DFT results

rhodium bismuth antimonide (Rh₂BiSb) (space group P6̄m2), (112̄0) surface plane; r²SCAN+rVV10; surface energy 1.3 J/m²
potassium gallium antimonide (KGaSb₄) (space group Pnma), (203) surface plane; r²SCAN+rVV10 (remark: may be polar); surface energy 0.6 J/m²
TaNi3Pt4 (space group I4/mmm), (114) surface; r2SCAN meta-GGA; surface energy 2.0 J/m²
NaSbP₂S₆(100) (space group P2₁); r²SCAN+rVV10; surface energy 0.3 J/m²
Hg3ZnS4 (space group I-42m), (001) surface; r²SCAN+rVV10; surface energy 0.4 J/m²
potassium copper sulfide (K₃CuS₂) (space group R3̄c), (112̄0) surface plane; r2SCAN meta-GGA; surface energy 0.3 J/m²
strontium lanthanum nickel boride (SrLaNi₈B₂) (space group P6/mmm), (112̄2) surface plane, no spin; r2SCAN meta-GGA; surface energy 1.7 J/m²
Sr₂SbCl(101̄4) (space group R3̄m); r2SCAN meta-GGA; surface energy 0.3 J/m²
C₆O₂N₄F₆(111̄) (space group P2₁/c); r²SCAN+rVV10; surface energy 0.1 J/m²
Fe7PdSe16 (space group R-3), (20-25) surface; r2SCAN meta-GGA; surface energy 0.6 J/m²
SrTi2O5 (space group Pmmn), (111) surface; r2SCAN meta-GGA; surface energy 0.9 J/m²
zirconium silicide (Zr₂Si) (space group P6̄2m), (101̄0) surface plane; r2SCAN meta-GGA; surface energy 2.0 J/m²